With DFT (r2SCAN), we obtain for PtAg (space group P-6m2) a bulk modulus of 181 GPa.

With r2SCAN+rVV10, we obtain for BiIrSe (space group Pbca) a bulk modulus of 132 GPa.

Calculations on NaGdMg2Mo6O16 (space group P3m1) with r2SCAN+U yield a bulk modulus of 166 GPa.

Calculations on HgSn9Se18 (space group C2/m) with r2SCAN+rVV10 yield a bulk modulus of 30 GPa.

With r2SCAN+rVV10, we obtain for SrIn2S4 (space group Pnma) a bulk modulus of 75 GPa.

With DFT (r2SCAN), we obtain for TaW2B2 (space group P4/mbm) a bulk modulus of 322 GPa.

Calculations on TbFeB4 (space group Pbam) with DFT (r2SCAN) yield a bulk modulus of 199 GPa.

With DFT (r2SCAN), we obtain for CsKLa2Th2Ti2O12 (space group Pmma) a bulk modulus of 66 GPa.

Calculations on Na2Ga4Th4N5 (space group P-3m1) with r2SCAN+rVV10 yield a bulk modulus of 53 GPa.

Calculations on Cu5C3N (space group P3m1) with r2SCAN+rVV10 yield a bulk modulus of 224 GPa.

With DFT (r2SCAN), we obtain for Ta2TeSe2 (space group P21/m) a bulk modulus of 73 GPa.

Calculations on Mo19Si5B16 (space group P-4m2) with DFT (r2SCAN) yield a bulk modulus of 296 GPa.

Calculations on TiGeO4 (space group I-4m2) with r2SCAN+rVV10 yield a bulk modulus of 208 GPa.

Calculations on NaYOs3Si3 (space group P4/nmm) with DFT (r2SCAN) yield a bulk modulus of 97 GPa.

With DFT (r2SCAN), we obtain for Sc2NiAs (space group Pmc21) a bulk modulus of 110 GPa.

Calculations on orthorhombic perovskite YScO3 with DFT (r2SCAN) yield a bulk modulus of 178 GPa.

With r2SCAN+rVV10, we obtain for Os2TiSn (space group Fm-3m) a bulk modulus of 262 GPa.

Calculations on BaPd2Pt6HgSi8 (space group P1) with DFT (r2SCAN) yield a bulk modulus of 132 GPa.

Calculations on Ba5Co5O13F (space group Cc) with r2SCAN+U yield a bulk modulus of 98 GPa.

Calculations on Ba2BiScO6 (space group Fm-3m) with r2SCAN+rVV10 yield a bulk modulus of 143 GPa.

With r2SCAN+rVV10, we obtain for SrNiBN (space group P4/nmm) a bulk modulus of 120 GPa.

Calculations on LiNb5O8 (space group P21/c) with DFT (r2SCAN) yield a bulk modulus of 114 GPa.

With DFT (r2SCAN), we obtain for YBiAl2O6 (space group R3) a bulk modulus of 164 GPa.

Calculations on Hf2Tl2C (space group P63/mmc) with DFT (r2SCAN) yield a bulk modulus of 107 GPa.